First-principles data

Compound, Space group, Functional, Remark, ρ(300 K) [μΩ·cm]
SrYIr4, F-43m, r²SCAN, doubtful, 188